[N12] NiAs-type titanium monotelluride, P = 3 GPa: density of states N(E) averaged over approximately EF ± 0.2 eV = 0.514 states/eV per atom, mean carrier speed at the Fermi energy = 2.276 10⁵ m/s
[PBEsol+DMFT] paramontroseite vanadium dioxide, -1% strain applied along the [001] axis: maximum dynamically screened moment of a d shell in the paramagnetic state = 0.705 μ_B, max. d-shell μ_inst = 1.585 μ_B, mass enhancement m*/m = 2.115
[DFT-PBEsol] AlAs2B7Sb6 (Pm): density of states N(E) averaged over approximately EF ± 0.4 eV = 0.086 states/eV per atom
[DFT (LDA)] CrS6Ta2 (P-31m): magnetization M = 0.2 μB/atom